Computed values

r2SCAN predicts that ordered SrHf$_{0.5}$Zr$_{0.5}$O$_3$ (space group Fm$\bar{3}$m) has a density of 6.385 g/cm³, a mean distance to the nearest neighbour of 2.228 Å, a lattice constant a of 8.256 Å and a mean distance from the Zr site to its 6 nearest neighbours of 2.075 Å.
r2SCAN predicts that SiZr$_3$O$_8$ (space group Pmmm) has a density of 5.801 g/cm³, a mean distance to the nearest neighbour of 2.047 Å, a lattice constant a of 3.647 Å, a lattice constant b of 4.967 Å, a lattice constant c of 6.791 Å and a mean distance from the Si site to its 8 nearest neighbours of 2.036 Å.
PBEsol predicts that Al (space group Im-3m) has a density of 2.699 g/cm³, a mean distance to the nearest neighbour of 2.783 Å, a lattice constant a of 3.214 Å and a shortest distance from Al to another atom of 2.783 Å. In experiments on Al (Fm-3m), the density is 2.7 g/cm³ (cast).
PBE gives wurtzite GaSb a density of 5.301 g/cm³, a mean distance to the nearest neighbour of 2.688 Å, a lattice constant a of 4.380 Å, a lattice constant c of 7.219 Å and a shortest distance from Ga to another atom of 2.688 Å. In the lab, GaSb (cubic, F-43m) shows a density of 5.613 g/cm³ (298 K).
PBEsol predicts that ordered Cd$_{0.5}$Zn$_{0.5}$S$_{0.5}$Se$_{0.5}$ (space group P3m1) has a density of 5.083 g/cm³, a mean distance to the nearest neighbour of 2.402 Å, a lattice constant a of 4.048 Å, a lattice constant c of 6.650 Å and a mean distance from the Cd site to its 4 nearest neighbours of 2.538 Å.
r2SCAN gives W3MoO12 (space group Cm) (at 7.5 GPa) a density of 6.458 g/cm³ and a change in volume of -3.955 %.
PBEsol predicts that HfNbP2 (space group P63mc) has a density of 8.295 g/cm³ and a mean distance to the nearest neighbour of 2.510 Å.
r2SCAN predicts that Sr$_2$FeNbO$_6$ (space group P4/mmm) has a density of 5.507 g/cm³, a mean distance to the nearest neighbour of 2.109 Å, a lattice constant a of 3.965 Å, a lattice constant c of 8.056 Å and a mean distance from the Sr site to its 12 nearest neighbours of 2.827 Å.